Calculated properties

| Formula | Functional | Minimum bond length from adsorbed-species carbon to surface copper [Å] | C–H bond length in the adsorbate [Å] | Maximum C–C bond distance in the adsorbate [Å] |
|---|---|---|---|---|
| CHCHCCHCH_ads on copper (111) | rev-vdW-DF2 | 1.95 | 1.10 | 1.43 |